Calculated properties

CaAl2As2 [R-3m]; SCAN; hole mass (harmonic mean over directions): 0.196 m_e